Calculated properties

With DFT-r2SCAN, we obtain for ordered Sn$_{0.5}$Si$_{0.5}$O$_2$ (space group I-4) (remark: doubtful) a harmonic mean of the directional hole effective masses of 4.558 m_0.

Calculations on AlLiBa$_2$O$_4$ (space group P4/mmm) with DFT-PBEsol yield a formation energy of -2.56 eV/atom.

With revPBE, we obtain for ZnSiN$_2$ (zinc silicon nitride) (space group R3m) a harmonic mean of the directional hole effective masses of 0.595 m_0.

With DFT-r2SCAN, we obtain for ordered Hf$_{0.125}$Ti$_{0.875}$Si (space group Pm) a cell parameter a of 8.241 angstrom, a unit-cell parameter b of 3.652 angstrom, a length of lattice vector c of 8.279 angstrom, a crystal density of 5.095 g/cm3, a mean nearest-neighbour distance of 2.487 angstrom and a conventional unit cell angle β of 105.1 °.

With revTPSS, we obtain for BiFeCaPbO$_6$ (space group F-43m) a calculated energy band gap of 0.00 eV.

With DFT-PBE, we obtain for ordered Ta$_{0.75}$Nb$_{0.25}$C (space group Pmm2) (lattice fixed to that of Ta$_3$NbN$_4$) an electronic density of states near the Fermi level (within about 0.2 eV) of 0.754 states/eV per atom.

Calculations on SnZrBa$_2$O$_6$ (space group P4/mmm) with WC yield a conduction-band effective mass of 0.31 m_0.

With r2SCAN+D3(BJ), we obtain for Nb2WMoS8 (space group P3m1) (+2% biaxial strain in the (0001) plane) a cell parameter a of 3.314 angstrom, a length of lattice vector c of 24.32 angstrom, a crystal density of 5.185 g/cm3, a mean nearest-neighbour distance of 2.451 angstrom, a shortest Mo–neighbor distance in the first coordination shell of 2.436 angstrom and a maximum first-shell Mo–neighbour separation r$_{max}$ of 2.438 angstrom.

Calculations on Sr4RuIrO8 (space group C2/m) (-2% biaxial strain in the (010) plane) with SevenNet-0 (machine-learned potential) yield a total energy per atom referenced to zero strain of 6.700 meV/atom and an average in-plane stress (σ$_{xx}$ + σ$_{yy}$)/2 (tensile > 0) of -3.876 GPa.

Calculations on ordered Cd$_{0.5}$Zn$_{0.5}$Se (space group P3m1) with DFT-PBEsol yield a cell volume per atom of 25.2 Å3/atom.

Calculations on Sn$_5$C$_3$ (space group P-43m) with PET-MAD-S 1.6 (machine-learned potential) yield a H$_V$ (empirical estimate) of 6.138 GPa, a polycrystalline longitudinal sound velocity of 4.693 km s⁻¹, a transverse wave speed c$_T$ in a polycrystalline solid of 2.506 km s⁻¹ and a θ$_D$ from elastic constants of 306.1 K.

Calculations on ordered Hf$_{0.5}$Ti$_{0.5}$O$_2$ (space group I-4m2) with PBE0 yield a calculated energy band gap of 4.61 eV. Measurements on Hf0.5Ti0.5O2 (orthorhombic, Pbcn) find an optical gap of 3.42 eV (film, annealed, indirect allowed transition, XPS Hf:Ti 0.38:0.62, optical absorption).